DFT results

compound	space group	case	method	remark	result
pseudomorphic ruthenium on silver (110)	-	-	r2SCAN+rVV10	this method missed its lab check on wetting	energy cost per film atom of growing monolayer 1 from strain-free bulk metal (negative when wetting is favoured) 2.43 eV; first-monolayer wetting energy per unit area relative to the bulk metal (negative = wetting) 3.31 J/m^2; Eb(1 ML) = (E_slab + N E_atom − EML/slab)/N 4.24 eV; first-monolayer subsurface energy relative to the surface overlayer, per atom (negative if burial is favoured) -0.57 eV
vitreous Al2O3	-	reaction Al-O + H2O → Al-OH + H-O of one molecule with one Al-O bond, after reaction at a single typical 1.95 Å bond, target Al originally 5-fold coordinated by O, leaving O 3-fold by Al at 98° and 121° to the bond	r2SCAN+rVV10	a learned potential made the glass; other bonds change too	d(Al–O) between the attacked and leaving atoms 3.12 Å; distance between the attacked Al and the O of the molecule 2.02 Å; distance d(O–H) between the molecule's O and the H being transferred 3.06 Å; interatomic distance between the departing O and the migrating H 0.97 Å
reaction Ni(Cp)* → Ni(cyclo[CCHCHCHCH])* + H* on Ni-terminated δ-Ni2Si(100) (axes b < a < c)	-	-	rev-vdW-DF2	this method puts whole depositions too far uphill	ΔE_rxn (species adsorbed separately) 0.58 eV
a-In–Ga–Zn–O with cation ratio In:Ga:Zn = 2:1:1	-	O atom (bonded to 2 In, 1 Ga and 1 Zn at 1.82 to 2.45 Å), sample 5, generated by quenching, no defect introduced	r2SCAN meta-GGA	such values missed their lab check; a learned potential made the glass; the sign means little, as η is near 1	oxygen-17 quadrupolar coupling C_Q 2.87 MHz; ηQ 0.95
alpha-gallium oxide	-	Mg_Ga, charge state -1, free-carrier scattering neglected, defect concentration 1 × 10²⁰ cm⁻³, T = 300 K, RTA	HSE06 (partly with r2SCAN force constants) + T-matrix and Boltzmann transport	the same calculation in r2SCAN missed its lab check on dopants that give free carriers; the defect's scattering is probably a little low	50% accumulation frequency of the lattice thermal conductivity 2.6 THz; phonon mean free path at 50% cumulative thermal conductivity 61 nm
low-density a-InGaZnO4 (ρ = 5.24 g/cm³)	-	In atom (bonded to 4 O at 2.02 to 2.17 Å), sample 4, generated by quenching, no defect introduced	r2SCAN meta-GGA	such values missed their lab check, which had only other elements; a learned potential made the glass	¹¹⁵In quadrupolar coupling constant C_Q 328 MHz; ηQ 0.74
the gas-phase reaction Al(acac)I2 → AlI2 + acac	-	acac: acetylacetonate	ωB97M-V//PBE0-D3(BJ)	not checked against measurements	ΔrH(298 K) 566.4 kJ/mol
pseudomorphic Al film on the bare Ta-terminated θ-TaN(0001) surface	-	-	r2SCAN+rVV10	-	in-plane biaxial strain relative to the film's own bulk fcc (111) (positive = tensile) 3.9 %
clean Mo(110) surface	-	C atom (bonded to H and 2 C, and to Mo of the surface; one of 2 alike) of intact adsorbed HfCp2Me2, surface coverage 0.89 nm⁻²	PBEsol ΔSCF on r2SCAN+rVV10 geometries	its lab check passed, but had no case like this; partly dissociated, with a bond stretched by over 18%; at best metastable, as a reacted form is lower	binding energy of the C 1s photoemission line (zero at the Fermi level, calibrated using one measured line) 284.16 eV
trigonal ZrCu2P2	P-3m1, #164	r2SCAN lattice parameters and atomic positions	r2SCAN meta-GGA	-	ρ₀λ product along a (constant mean free path approximation) 51.5 ×10⁻¹⁶ Ω m²; ρλ along the c axis at constant λ 31.4 ×10⁻¹⁶ Ω m²; ρλ product (constant mean free path, from the direction-averaged conductivity) 42.4 ×10⁻¹⁶ Ω m²
one Ar atom on free-standing pristine monolayer InSe	-	transition-state structure for through-plane transport	HSE06-D3(BJ) on r2SCAN+rVV10 geometries	-	calculated Γ–Γ electronic gap with 64 membrane atoms per supercell 2.25 eV
amorphous SiO2 with 4.1 OH per nm²	-	reaction O-[C3H9Si]* + Ru(acac)2(CO)2 → O-Ru(acac)(CO)2* + [C3H9Si]acac (Ru(acac)2(CO)2 = bis(acetylacetonato)dicarbonylruthenium) at a full inhibitor layer of (dimethylamino)trimethylsilane (bound by SiMe3(NMe2) + H* → SiC3H9* + C2H7N; 2.8 per nm²), 1.45 nm² cell, gas at 10 Pa	transition-state theory on optB88-vdW//r2SCAN+rVV10	not checked against measurements; from a constrained structure, not a true saddle; one patch of a glass that a learned potential made; the final products' energy is unknown; the slab has a lower form; with estimated vibrations	log10 of the net turnover frequency in s⁻¹ at 150 °C, neglecting competing reactions -38.1; log10 of the net turnover frequency in s⁻¹ at 250 °C, neglecting competing reactions -31.6; log10 of the net turnover frequency in s⁻¹ at 350 °C, neglecting competing reactions -27.2
an extra In atom in silicon-rich hydrogenated amorphous silicon nitride (SiN:H) with 13% H	-	charge +1, Fermi level at mid-gap, mean over cells' lowest sites	r2SCAN+rVV10 on r2SCAN geometries	not checked against measurements; the glass is a bond-switching model	insertion energy relative to bulk In 1.02 eV; E_sol (ref. free In atom) -1.62 eV
cubic tantalum nitride (TaN)	Fm-3m, #225	random distribution of C on the N sublattice, N-site fraction 24%, overall site fraction 12.0/100	GGA-PBEsol	the perfect host distorts too	d_min(C–C) 3.02 Å; smallest separation between any carbon atom and its nearest nitrogen neighbour 2.93 Å; smallest separation between any carbon atom and its nearest tantalum neighbour 2.12 Å; d_min(N–N) 2.79 Å; smallest separation between any nitrogen atom and its nearest tantalum neighbour 2.11 Å; d_min(Ta–Ta) 2.78 Å
CH3C(CH)N(ads) → CH3C(C)N(ads) + H(ads) on the Co(0001) surface	-	-	harmonic transition-state theory on r2SCAN+rVV10//rev-vdW-DF2	the same calculation in rev-vdW-DF2 missed its lab check on barriers	base-10 logarithm of the forward reaction rate constant in s⁻¹ at 200 °C 4.5; base-10 logarithm of the forward reaction rate constant in s⁻¹ at 300 °C 6.0; base-10 logarithm of the forward reaction rate constant in s⁻¹ at 400 °C 7.1; log10 of the reverse rate constant in s⁻¹ at 300 °C, per site at unit coverages 8.0
freestanding anatase (I41/amd) TiO2 (112) slab with 6 cation layers	-	H2O coverage of 3 per 29 Å² on each side	HSE06 on r2SCAN+rVV10 geometries	not checked against measurements; some molecules are loosely bound and turn easily; sensitive to the arrangement of H	absolute vacuum-level difference between the two surfaces 0.02 eV; IP − IP_bare (each from the bulk valence band edge and averaged over both faces) -1.12 eV
gas-phase reaction LuCl2⁻ → LuCl⁻ + Cl	-	-	ωB97M-V//ωB97X-D3(BJ)	not checked against measurements	energy of dissociation at 0 K 5.98 eV
interstitial H near the interface of amorphous HfO2 on amorphous InGaZn4O7	-	5.8 Å into the amorphous InGaZn4O7 from interface 1, bonded to 1 O at charge +1, bonded to 1 In at charge -1	HSE06 hybrid DFT	one site in one model; shallow levels aren't counted	stable charge state across the a-InGaZn4O7 band gap 1 e
MoSi2 (C11b), (103)[010] symmetric tilt GB, Cl on Mo site	-	areal solute density 1/0.99 nm⁻²	RPBE	not checked against measurements	Δ(2γ_int) per solute atom in the Rice-Wang model, solute at its most stable site on either fracture surface (negative = embrittling) -5.70 eV
thermal ALD of NiSi on Ni/Si-terminated NiSi(111) from Ni(dmap)2, then SiH2I2	-	doses: 10 Pa for 2 s then 100 Pa for 10 s, with 5 s purges, dmap: 1-dimethylamino-2-propoxide	a mean-field microkinetic model on rev-vdW-DF2 (worse than guessing on published processes)	this model missed its lab check; the precursor already loosens a ligand as it lands; the model has no sink for the precursor's carbon, so any that stays limits growth; some by-products' volatility is assumed; saturation is unsure, as dense layers rebuild the surface; no growth of NiSi, with solid SiO2 favoured; that may be false, as this functional puts deposition too far uphill; not yet steady	net Ni deposition per ALD cycle at 100 °C 0.0089 atoms/nm²; net Si deposition per ALD cycle at 100 °C 0.038 atoms/nm²; net Ni deposition per ALD cycle at 200 °C 0.049 atoms/nm²; net Si deposition per ALD cycle at 200 °C 0.098 atoms/nm²
aqueous [Ce(C4H4O6)(H2O)6]⁺	-	dodecahedral, doublet, ligand bound by 2 carboxyl O, protonated at alcohol O ×2; ligand, in any protonation state: L-tartrate	ωB97M-V/SMD//B3LYP-D4 with no outer waters	-	IAO-derived charge on the cerium atom 1.48 e; intrinsic atomic orbital charge on the L-tartrate ligand -1.35 e; average IAO charge per water ligand 0.14 e; net atomic charge of the most positive H from IAO population analysis 0.430 e; Ce atomic spin density 1.01
gaseous MoH(C6H6)(NH2)(CO)2	-	-	ωB97X-D3(BJ)	-	electric dipole moment 4.21 D
O atom loss from gaseous GaOCl to form GaCl	-	-	CCSD(T)//ωB97X-D3(BJ)	not checked against measurements	bond dissociation energy at 0 K 3.16 eV
the reaction SiHOC(CF3)(CHC(CF3)(O))* → hfac* + SiH* on Ru(0001)	-	hfac: hexafluoroacetylacetonate	optB88-vdW//rev-vdW-DF2	not checked against measurements	ΔE_rxn (species adsorbed separately) -0.07 eV